{"compound": "strontium hypophosphite", "space_group": "C2/c, #15", "method": "r2SCAN+rVV10", "shortest H–P distance [Å]": 1.41, "shortest P–O distance [Å]": 1.51, "shortest Sr–O distance [Å]": 2.60}
{"compound": "ScNa3Cl6", "space_group": "P21/c, #14", "method": "r²SCAN", "remark": "without LO-TO splitting", "ω_max(Γ) [cm-1]": 319}
{"compound": "rutile magnesium fluoride", "space_group": "P42/mnm, #136", "method": "r²SCAN", "directionally averaged linear thermal expansion coefficient αL at 100 K [ppm/°C]": 1.8, "directionally averaged linear thermal expansion coefficient αL at 200 K [ppm/°C]": 7.1, "directionally averaged linear thermal expansion coefficient αL at 300 K [ppm/°C]": 9.8, "directionally averaged linear thermal expansion coefficient αL at 400 K [ppm/°C]": 11.1, "directionally averaged linear thermal expansion coefficient αL at 500 K [ppm/°C]": 11.8, "directionally averaged linear thermal expansion coefficient αL at 700 K [ppm/°C]": 12.5, "lab value": "linear thermal expansion coefficient = 11 10⁻⁶/K (polycrystal, hot-pressed)"}
{"compound": "Ca2(C2O4)Cl2·2H2O", "space_group": "C2/m, #12", "system": "holes", "method": "r2SCAN + spin-orbit coupling", "remark": "The holes are so heavy that they may hop rather than move in bands, which the calculation assumes", "900 K Seebeck coefficient when doped to 1e+18 carriers per cubic centimeter [μV K⁻¹]": 834, "900 K Seebeck coefficient when doped to 1e+19 carriers per cubic centimeter [μV K⁻¹]": 635, "900 K Seebeck coefficient when doped to 1e+20 carriers per cubic centimeter [μV K⁻¹]": 437, "900 K Seebeck coefficient when doped to 1e+21 carriers per cubic centimeter [μV K⁻¹]": 236}